According to r2SCAN meta-GGA, RbLaS2 [R-3m] (-2.4% biaxial strain in the (10-10) plane) has a strain energy E<sub>s</sub> of 8.863 meV/atom and an average of the two in-plane principal stresses (tension taken as positive) of -1.972 GPa. At the DFT (PBEsol) level, Ru<sub>2</sub>YSi<sub>2</sub> [I4/mmm, no. 139] (under 8 GPa pressure) shows a N(E) within ~0.2 eV of E<sub>F</sub> of 0.502 states/eV per atom.